Computed values

Formula & Symmetry & Theory & Remark & Result & measured \\
\hline
hexagonal Lu5Tl3 & P63/mcm & r2SCAN meta-GGA & - & reflectance (450 nm) 46 %; reflectance (550 nm) 57 %; reflectance (633 nm) 52 %; reflectance (650 nm) 52 % & - \\
Sr4FeOsO8 & Cmmm & HSE06 hybrid DFT & - & calculated band gap 2.24 eV & - \\
tetragonal CuInSiSe4 & I-4 & r2SCAN+rVV10 & - & gap slope with pressure 66.3 meV/GPa; calculated gap slope with log volume -2.78 eV; calculated least direct gap slope with log volume -2.78 eV; hydrostatic bulk modulus 42.0 GPa & - \\
tetragonal KAlF4 (potassium aluminium tetrafluoride) & P4/mmm & r2SCAN meta-GGA & - & shear modulus 21.9 GPa; Young's modulus 59.2 GPa; Poisson ratio 0.35; density 2.92 g/cm³; hydrostatic bulk modulus 64.9 GPa; universal anisotropy index 17 & - \\
rhombohedral K3CeCl6 & R-3 & HSE06 hybrid DFT & - & sizes of the largest moments within atomic spheres (Ce) 0.98 μB & - \\
hexagonal Hf3Rh2IrGa3 & P-62m & r2SCAN meta-GGA & - & field gradient Vzz (Ga) 6.19 ×10²¹ V/m²; field gradient's asymmetry (Ga) 0.08; quadrupole coupling size (Ga) 25.6 MHz; highest NQR line (Ga) 12.8 MHz & - \\
C15 GdFe2 & Fd-3m & r2SCAN meta-GGA & - & magnetisation 0.78 T; spin polarisation at Fermi level 60 % & saturation magnetisation = 0.76 T (MgCu2 type, 0 K) \\
tetragonal YSc4Ag5 & P4/mmm & r2SCAN meta-GGA & - & volume 20.7 Å³/atom & - \\
rhombohedral Y3Ni8In & R3m & r2SCAN meta-GGA & - & calculated band gap 0.00 eV & - \\
HgAlSeBr & P3m1 & r2SCAN + spin-orbit coupling & - & valence spin splitting 13 meV; conduction spin splitting 0.00 meV; conduction spin splitting coefficient α 0.12 eV Å & - \\
orthorhombic IrGe & Pnma & r2SCAN meta-GGA & - & states at the Fermi level 0.51 per eV per atom & - \\
tetragonal Sr5InSi2 & I4/mcm & r2SCAN meta-GGA & metallic, and in good metals electrons carry most of the heat & bulk over shear modulus 1.53; longitudinal sound speed 3.96 km/s; transverse sound speed 2.34 km/s; mean sound speed 2.59 km/s; Debye temperature 236 K; minimum lattice thermal conductivity 0.45 W/(m K) & - \\